Computed values

HSE06 hybrid DFT gives Ho3CuGeS7 (P63) (remark: 4f levels left out) a computed least direct gap of 2.81 eV.
HSE06 hybrid DFT gives ordered Mg0.5Cd0.5S (No. 166) a computed least direct gap of 2.62 eV and a computed band gap with spin-orbit coupling of 2.39 eV.
HSE06 hybrid DFT predicts that CsKPbBr4 (No. 107) has a computed least direct gap of 2.87 eV, a computed band gap with spin-orbit coupling of 1.98 eV and a computed least direct gap with spin-orbit coupling of 1.98 eV.
HSE06 hybrid DFT gives Tl2CuMnCl6 (No. 87) a computed least direct gap of 1.81 eV and a computed band gap with spin-orbit coupling of 1.61 eV.
HSE06 hybrid DFT predicts that ScNbN2 (No. 194) has a computed least direct gap of 0.43 eV, a computed band gap with spin-orbit coupling of 0.37 eV and a computed least direct gap with spin-orbit coupling of 0.37 eV.
HSE06 hybrid DFT predicts that RbCaInCl6 (No. 163) has a computed least direct gap of 5.40 eV and a computed band gap with spin-orbit coupling of 5.39 eV.
HSE06 hybrid DFT gives Na3FeO4 (No. 13) a computed least direct gap of 2.52 eV.
HSE06 hybrid DFT gives Hg2AuAlSe4 (No. 121) a computed least direct gap of 0.39 eV, a computed band gap with spin-orbit coupling of 0.32 eV and a computed least direct gap with spin-orbit coupling of 0.32 eV.
GW (G0W0@r2SCAN) predicts that CaSc2O4 (No. 62) has a computed least direct gap of 6.08 eV, a quasiparticle weight at valence top of 0.77 and a quasiparticle weight at conduction bottom of 0.81.
HSE06 hybrid DFT predicts that Rb2FeIF6 (No. 139) has a computed least direct gap of 3.27 eV and a computed band gap with spin-orbit coupling of 3.14 eV.
HSE06 hybrid DFT gives Ba2CaBi2 (No. 72) a computed least direct gap of 1.10 eV, a computed band gap with spin-orbit coupling of 0.77 eV and a computed least direct gap with spin-orbit coupling of 0.77 eV.
HSE06 hybrid DFT gives FePtGaO6 (P-31c) a computed least direct gap of 0.61 eV.
HSE06 hybrid DFT predicts that CsK2PuO5 (No. 71) has a computed least direct gap of 3.17 eV.
HSE06 hybrid DFT gives NpCl5 (I4/m) a computed least direct gap of 2.85 eV.
HSE06 hybrid DFT gives Rb2AgBrF8 (Immm) a computed least direct gap of 2.86 eV and a computed band gap with spin-orbit coupling of 2.87 eV.
HSE06 hybrid DFT gives Ca2AlF7 (No. 62) a computed least direct gap of 9.60 eV and a computed band gap with spin-orbit coupling of 9.60 eV.
HSE06 hybrid DFT gives ordered MnBr0.5Cl1.5 (No. 12) a computed least direct gap of 4.28 eV.
HSE06 hybrid DFT predicts that Pb3Fe2(PO4)4 (P21/c) has a computed least direct gap of 3.62 eV and a computed band gap with spin-orbit coupling of 3.56 eV.
r2SCAN+U predicts that FrCeCl5 (No. 71) has a computed least direct gap of 1.81 eV, a computed band gap with spin-orbit coupling of 1.66 eV and a computed least direct gap with spin-orbit coupling of 1.66 eV.
HSE06 hybrid DFT predicts that CdInVF6 (C2) has a computed least direct gap of 3.23 eV.
HSE06 hybrid DFT predicts that AgAlMo2O8 (No. 15) has a computed least direct gap of 4.38 eV and a computed band gap with spin-orbit coupling of 4.31 eV.
r2SCAN+U gives brandtite (Ca2Mn(AsO4)2·2H2O) a computed least direct gap of 3.16 eV.
HSE06 hybrid DFT predicts that Na3Tl3HgCl8 (No. 166) has a computed least direct gap of 3.71 eV, a computed band gap with spin-orbit coupling of 3.56 eV and a computed least direct gap with spin-orbit coupling of 3.70 eV.
HSE06 hybrid DFT predicts that Na7O2I3 (No. 65) has a computed least direct gap of 3.38 eV, a computed band gap with spin-orbit coupling of 3.33 eV and a computed least direct gap with spin-orbit coupling of 3.33 eV.